- complex of a Si vacancy and 3 added H near the a-SiO2/a-InGaZnO4 interface, 1.8 Å into the amorphous SiO2 from interface 1: HSE (remark: one site in one model; includes a wider rearrangement of the stack; this method missed its lab check) Et − Ev (+3/+1), a-InGaZnO4 0.99 eV